Within GGA-PBEsol, Nb₃CN₂ [P6̄2m, No. 189] is found to have a lowest optical-branch frequency at the BZ center (negative for an imaginary mode) of 226.8 cm-1, a c-axis resistivity due to electron-phonon scattering at room temperature of 21.97 μΩ-cm, an electron-phonon coupling strength λ of 0.258 and a mean free path of electrons at room temperature of 7.296 nm.

Tl₃PS₃ [R3m, No. 160] was studied in r2SCAN meta-GGA, where its lowest optical-branch frequency at the BZ center (negative for an imaginary mode) equals 24.55 cm-1.

Sb₂S₂Se [R3̄m, No. 166] (-0.75% biaxial strain in the (0001) plane) was studied in DFT-LDA (remark: doubtful: it relaxed to a cell whose proportions differ from the given one's by over 8%), where its lowest optical-branch frequency at the BZ center (negative for an imaginary mode) equals 64.40 cm-1.

CsOsF₆ (cesium hexafluoroosmate(V)) [R3̄, No. 148] (+3% uniaxial strain along [1-100], other dimensions held) was studied in r2SCAN meta-GGA, where its lowest optical-branch frequency at the BZ center (negative for an imaginary mode) equals 54.17 cm-1.

Within HSE06 hybrid DFT, Zr₄CdGa [I422, No. 97] (+2% uniaxial strain along [110], other dimensions held) is found to have a lowest optical-branch frequency at the BZ center (negative for an imaginary mode) of 96.63 cm-1.

Within BEEF-vdW, VIr2Rh [P4/mmm] (-1% biaxial strain in the (110) plane) is found to have a lowest optical-branch frequency at the BZ center (negative for an imaginary mode) of 119.2 cm-1.

Within GGA-PBEsol, ScGaAl [P4/nmm] is found to have a lowest optical-branch frequency at the BZ center (negative for an imaginary mode) of 92.05 cm-1, a phonon-limited basal-plane resistivity at room temperature of 20.73 μΩ-cm, a c-axis resistivity due to electron-phonon scattering at room temperature of 37.32 μΩ-cm, an electron-phonon coupling strength λ of 0.332 and a mean free path of electrons at room temperature of 5.586 nm.

Within GGA-PBEsol, ordered MgS₀.₅Te₀.₅ [P3m1, No. 156] is found to have a lowest optical-branch frequency at the BZ center (negative for an imaginary mode) of 60.40 cm-1, a mean phonon thermal conductivity κ_ph at a temperature of 300 K of 8.606 W m⁻¹ K⁻¹, a basal-plane (⊥ c) lattice thermal conductivity at room temperature of 9.302 W m⁻¹ K⁻¹, a lattice thermal conductivity in the c direction at room temperature of 7.214 W m⁻¹ K⁻¹ and an average κ_L at room temperature (isotopically pure) of 8.917 W m⁻¹ K⁻¹.

PbSnS₂ [R3̄m, No. 166] was studied in r2SCAN meta-GGA, where its lowest optical-branch frequency at the BZ center (negative for an imaginary mode) equals -59.56 cm-1.

Cu2HgSnTe4 [I-42m] (+1.5% shear strain between [110] and [001]) was studied in GGA-PBEsol, where its lowest optical-branch frequency at the BZ center (negative for an imaginary mode) equals 36.14 cm-1.

Within HSE06 hybrid DFT, Sc₂Co₃Ga [R3̄m, No. 166] (+1% uniaxial strain along [1-100]) is found to have a lowest optical-branch frequency at the BZ center (negative for an imaginary mode) of 92.49 cm-1.

Within HSE06+D3(BJ), Hf₂NbTe₂ [I4/mmm, No. 139] is found to have a lowest optical-branch frequency at the BZ center (negative for an imaginary mode) of 62.49 cm-1.

Within GGA-PBEsol, Co₄NiPtGa₆ [I4/mmm, No. 139] (at 5 GPa) is found to have a lowest optical-branch frequency at the BZ center (negative for an imaginary mode) of 64.58 cm-1.

Within MACE-MPA-0 (machine-learned potential), Hf3CN2 [Immm] is found to have a lowest optical-branch frequency at the BZ center (negative for an imaginary mode) of 117.9 cm-1.

LiAgGa₂S₄ [I4̄2m, No. 121] (+2.4% biaxial strain in the (001) plane, other dimensions held) was studied in GGA-PBEsol, where its lowest optical-branch frequency at the BZ center (negative for an imaginary mode) equals 60.35 cm-1.

Within vdW-DF-cx, ZrCuGa [F4̄3m, No. 216] is found to have a lowest optical-branch frequency at the BZ center (negative for an imaginary mode) of 195.2 cm-1.

AuPdSn [F-43m] was studied in GGA-PBEsol, where its lowest optical-branch frequency at the BZ center (negative for an imaginary mode) equals 112.8 cm-1.

Sr₂CdO₃ [I4/mmm, No. 139] was studied in GGA-PBEsol, where its lowest optical-branch frequency at the BZ center (negative for an imaginary mode) equals 53.91 cm-1, its direction-averaged optical dielectric constant equals 4.841 and its isotropically averaged refractive index n(λ → ∞) equals 2.200.

MoNi [Pmma, No. 51] (on the lattice of MoIr) was studied in r2SCAN meta-GGA, where its lowest optical-branch frequency at the BZ center (negative for an imaginary mode) equals 32.88 cm-1.

ordered MgHf₀.₅Zr₀.₅Cu₂ [P4/mmm, No. 123] was studied in GGA-PBEsol, where its lowest optical-branch frequency at the BZ center (negative for an imaginary mode) equals 63.84 cm-1, its phonon-limited basal-plane resistivity at room temperature equals 16.31 μΩ-cm, its c-axis resistivity due to electron-phonon scattering at room temperature equals 15.97 μΩ-cm, its electron-phonon coupling strength λ equals 0.273 and its mean free path of electrons at room temperature equals 9.063 nm.

Within r2SCAN meta-GGA, Ba₂SeH₂ [I4/mmm, No. 139] (+1% biaxial strain in the (100) plane) is found to have a lowest optical-branch frequency at the BZ center (negative for an imaginary mode) of 70.08 cm-1.

Within DFT-LDA, CIN [R3m, No. 160] (at 3 GPa) is found to have a lowest optical-branch frequency at the BZ center (negative for an imaginary mode) of 179.9 cm-1.

HfPtPd₂ [P4/mmm, No. 123] was studied in DFT-LDA, where its lowest optical-branch frequency at the BZ center (negative for an imaginary mode) equals 109.8 cm-1.

ScNb3Zr2 [P-62m] was studied in r2SCAN meta-GGA, where its lowest optical-branch frequency at the BZ center (negative for an imaginary mode) equals -47.02 cm-1.